Simulation summary

crystal & system & theory & remark & segregation energy at the most stable site, relative to a substitutional site in bulk Rh (negative = favorable segregation) [eV] \\
\hline
Re at a Σ = 5 (001) twist boundary in fcc Rh & 0.72 nm² per solute atom & PBEsol & the same calculation in r2SCAN missed its lab check & -0.15 \\